Computed values

With r2SCAN, we obtain for a zirconium-on-lanthanum substitution (Zr(La)) (next to 4 Al and 4 Mg) in trigonal MgLa₃Al₂ [P3̄m1] (1 in every 18 substituted) a substitution energy E_sub of 0.41 eV.
Calculations on a strontium-on-barium substitution (Sr(Ba)) in cubic LiBa₂RuO₆ [Fm3̄m] (1 in every 8 substituted) with HSE06 (remark: doubtful: it includes the strain energy of another functional's geometry) yield a substitution energy E_sub of -0.74 eV.
Calculations on a nickel-on-palladium substitution (Ni(Pd)) in orthorhombic PdAg₅ [Cmmm] (1 in every 6 substituted) with SevenNet-l3i5 (machine-learned potential) yield a substitution energy E_sub of 1.11 eV.
Calculations on S substituting for Sb (site 4 of 4) in Ga3Al5As4Sb4 [R3m] (1 in 12) with r²SCAN+rVV10 (remark: doubtful: it includes the strain energy of another functional's geometry) yield a substitution energy E_sub of -0.71 eV.
With PET-OMAD-S (machine-learned potential), we obtain for a tellurium-on-antimony substitution (Te(Sb)) (site 4 of 4) in monoclinic CdIn₄Sb₄S [Cm] (1 in every 12 substituted) a substitution energy E_sub of -0.56 eV.
Calculations on an aluminum-on-mercury substitution (Al(Hg)) (site 3 of 4) in monoclinic ordered Mg₀.₂Hg₀.₈Te [Cm] (1 in every 12 substituted) with LDA (remark: doubtful: it includes the strain energy of another functional's geometry) yield a substitution energy E_sub of -0.53 eV.
Calculations on a cadmium-on-indium substitution (Cd(In)) (site 6 of 6) in monoclinic ZnIn₆GeN₈ [Pm] (1 in every 12 substituted) with PET-OMat-S (machine-learned potential) yield a substitution energy E_sub of 1.74 eV.
With vdW-DF-C09, we obtain for Sb substituting for Se in Ag3TeSe3Br [R3m] (1 in 12) (remark: doubtful: it includes the strain energy of another functional's geometry) a substitution energy E_sub of 0.87 eV.
Calculations on a cadmium-on-zinc substitution (Cd(Zn)) in wurtzite-stannite Cu₂ZnSnS₄ (1 in every 4 substituted) with rev-vdW-DF2 (remark: doubtful: it includes the strain energy of another functional's geometry) yield a substitution energy E_sub of 0.42 eV.
With PBEsol, we obtain for a tellurium-on-selenium substitution (Te(Se)) (next to 2 Cd and 2 Zn) in orthorhombic ordered Cd₀.₂₅Zn₀.₇₅Se [Amm2] (1 in every 16 substituted) a substitution energy E_sub of 0.77 eV.
With PBEsol, we obtain for W substituting for Mo in Ta2Mo [P4/nmm] (1 in 8) a substitution energy E_sub of 0.09 eV.
Calculations on a niobium-on-tin substitution (Nb(Sn)) in monoclinic Sr₂SnF₈ [C2/m] (1 in every 4 substituted) with PET-OMat-S (machine-learned potential) yield a substitution energy E_sub of -2.39 eV.